Calculated properties

Cu₄RhTa (F4̄3m) / PET-OMat-S (machine-learned potential) / mean atomic volume: 12.9 A^3/atom